Simulation summary

near-interface Al_Ga in an a-SiO₂/a-InGaZnO₄ stack, 2.6 Å into the amorphous InGaZnO4 from interface 1 by HISS (remark: one site in one model; shallow levels aren't counted) → stable charge across the gap of amorphous InGaZnO4 0.00 e
aluminum on the gallium site with added fluorine near the interface of a-Al₂O₃ on a-InGaZnO₄, 6.3 Å into the amorphous InGaZnO4 from interface 1 by DFT (r2SCAN) (remark: one site in one model; shallow levels aren't counted) → stable charge across the gap of amorphous InGaZnO4 -1 e
tungsten on the gallium site with added hydrogen near the interface of a-HfO₂ on a-InGaZnO₄, 2.8 Å into the amorphous InGaZnO4 from interface 1 by HISS (remark: one site in one model; shallow levels aren't counted; includes a wider rearrangement of the stack) → stable charge across the gap of amorphous InGaZnO4 4 e